Calculated properties

r2SCAN meta-GGA run on an O vacancy near the interface of amorphous SiO2 on β-Ga2O3(010), 5.3 Å into the β-Ga2O3 from interface 1, at a site bonded to 3 Ga (remark: one site in one model; a metastable level in HSE06; the same calculation in HSE06 missed its lab check) finished: thermodynamic transition level ε(+2/+1) relative to the β-Ga2O3 VBM = 2.24 eV, thermodynamic transition level ε(+1/0) relative to the β-Ga2O3 VBM = 1.71 eV
HSE06 hybrid DFT run on interstitial H near the interface of amorphous Al2O3 on β-Ga2O3(-201), 0.2 Å into the β-Ga2O3 from interface 1, bonded to 1 O at charge +1, bonded to 3 Al at charge -1 (remark: one site in one model; one charge is only metastable; its depth differs with its charge; this method missed its lab check) finished: thermodynamic transition level ε(+1/0) relative to the β-Ga2O3 VBM = 6.15 eV, transition level below conduction band of β-Ga2O3 (+1/0) = -1.95 eV, ε(+1/0) − E_VBM, a-Al2O3 = 5.47 eV, E_CBM(a-Al2O3) − ε(+1/0) = -0.03 eV, thermodynamic transition level ε(+1/-1) relative to the β-Ga2O3 VBM = 4.46 eV, transition level below conduction band of β-Ga2O3 (+1/-1) = -0.27 eV